Computed values

orthorhombic Y2MgCo2 [Immm] by DFT-r2SCAN → maximum local magnetic moment 1.29 μ_B, μ_0M_s 0.00 T, magnitude of the spin polarisation of the Fermi-level density of states 0.00 %, lowest energy among non-FM spin configurations, referenced to FM -61 meV per magnetic atom
tetragonal Zr8Ge7MoO32 [I-4] by DFT-PBEsol → maximum local magnetic moment 0.88 μ_B, μ_0M_s 0.00 T, lowest energy among non-FM spin configurations, referenced to FM -3 meV per magnetic atom
Au3In20NbSe32 [Cm] by r2SCAN+rVV10 (remark: the magnetic order is undecided) → maximum local magnetic moment 1.35 μ_B, μ_0M_s 0.00 T, magnitude of the spin polarisation of the Fermi-level density of states 0.00 %, lowest energy among non-FM spin configurations, referenced to FM -3 meV per magnetic atom
Sr2Cr2F10·H2O [Cmce] by r2SCAN+U (remark: the magnetic order is undecided) → maximum local magnetic moment 2.40 μ_B, μ_0M_s 0.00 T, lowest energy among non-FM spin configurations, referenced to FM -3 meV per magnetic atom